First-principles data

Compound & Case & Theory & Remark & log₁₀ of the uptake-rate ratio of TiN(100) to SiO$_{2}$ at 150 °C & log₁₀ of the uptake-rate ratio of TiN(100) to SiO$_{2}$ at 250 °C & log₁₀ of the uptake-rate ratio of TiN(100) to SiO$_{2}$ at 350 °C \\
\hline
uncovered TiN(100) compared with amorphous SiO$_{2}$ having an OH density of 4.1 nm⁻² & initial uptake of W(CO)6 after the inhibitor butanethiol (100 Pa; a full layer wherever it stays), p$_{precursor}$ = 10 Pa & transition-state theory on r²SCAN+rVV10 (no better than guessing on published processes) & this method missed its lab check on sticking probabilities; first steps on ideal surfaces, not a film's selectivity; one patch of a glass that a learned potential made; the slab has a lower form; this approach missed its lab check on selectivity; uptake on TiN(100) may be too low & -50.1 & -40.8 & -34.4 \\